Simulation summary

## AsPO₄ [#63]
HSE results
remark: doubtful: the result may have an error that comes from the set-up or the analysis
avg. NN distance at the As site (8 neighbors): 2.424 Å